Calculations on a two-dimensional crystal of monoclinic ordered WS1.5Se0.5 in Cm (1 layer) with PBE+D3(BJ) yield a cleaving energy of 0.56 J/m2.
With PBE+D3(BJ), we obtain for a two-dimensional crystal of monoclinic Bi3SbTe6 in Pm (1 layer) a cleaving energy of 0.45 J/m2.
With PBE+D3(BJ), we obtain for a two-dimensional crystal of monoclinic BiSbSe2I2 in P2_1/m (2 layers) a cleaving energy of 0.47 J/m2.
Calculations on a two-dimensional crystal of orthorhombic Sb2S3 (antimony sulfide) in Pnma (2 layers) with LDA yield a cleaving energy of 0.51 J/m2.